Calculated properties

CdZn3S4 (Amm2, #38) (ε_biax = +1.6% in the (001) plane, all other strains zero) was studied in r²SCAN, where its energy relative to the unstrained cell equals 5.067 meV/atom and its mean in-plane stress, positive in tension equals 2.337 GPa.
Ni6In2C (Fm-3m, #225) was studied in PBEsol, where its bulk modulus equals 185 GPa.